First-principles data

rev-vdW-DF2 gives WMo3S4Te4 [P3m1] a lattice constant a of 3.351 Å, a lattice constant c of 26.59 Å, a density of 7.130 g/cm³, a mean distance to the nearest neighbour of 2.559 Å, a shortest distance from S to its first shell of neighbours of 2.434 Å and a longest distance from S to its first shell of neighbours of 2.456 Å. PBE gives SnSi₂ [Imm2] a lattice constant a of 4.137 Å, a lattice constant b of 12.41 Å, a lattice constant c of 5.870 Å, a density of 3.854 g/cm³, a mean distance to the nearest neighbour of 2.455 Å and a shortest distance from Sn to another atom of 2.595 Å. PBE+D3(BJ) gives ordered In₀.₂₅Ga₀.₇₅Se₀.₂₅S₀.₇₅ [P3m1] (uniaxial strain ∥ [0001]: -3%) a lattice constant a of 3.716 Å, a lattice constant c of 15.31 Å, a density of 4.526 g/cm³, a mean distance to the nearest neighbour of 2.424 Å, a shortest distance from In to its first shell of neighbours of 2.495 Å and a longest distance from In to its first shell of neighbours of 2.603 Å. PBE+U gives Rb2EuNb2O7 [I4/mmm] a lattice constant a of 4.067 Å and a lattice constant c of 22.83 Å. LDA predicts that 4H-ZnS [P63mc] (+0.5% biaxial strain in the (0001) plane) has a lattice constant a of 3.766 Å, a lattice constant c of 12.23 Å, a density of 4.306 g/cm³, a mean distance to the nearest neighbour of 2.300 Å, a shortest distance from Zn to its first shell of neighbours of 2.297 Å and a longest distance from Zn to its first shell of neighbours of 2.304 Å. As measured, unstrained ZnS (4H, P63mc) has a = 3.81, c = 12.46 Å. As measured, unstrained ZnS (hexagonal, P63mc) has a density of 3980 kg/m³ (298 K). PBE predicts that NiAgCu₂ [R3m] (uniaxial strain ∥ [0001]: -1%) has a lattice constant a of 2.683 Å, a lattice constant c of 25.39 Å, a density of 9.243 g/cm³, a mean distance to the nearest neighbour of 2.551 Å, a shortest distance from Ag to its first shell of neighbours of 2.683 Å and a longest distance from Ag to its first shell of neighbours of 2.753 Å. r²SCAN gives Hf2VCN2 [Imm2] (remark: not the ground state; doubtful) a lattice constant a of 3.139 Å, a lattice constant b of 4.457 Å, a lattice constant c of 9.397 Å, a density of 11.32 g/cm³, a mean distance to the nearest neighbour of 2.169 Å and a shortest distance from Hf to its first shell of neighbours of 2.188 Å. PBE gives Zr₂TiSnS₈ [C2/m] (C2/m atomic arrangement with 67% mixed pairs) a lattice constant a of 12.40 Å, a lattice constant b of 7.396 Å, a lattice constant c of 7.278 Å, a density of 3.602 g/cm³ and a mean distance to the nearest neighbour of 2.512 Å.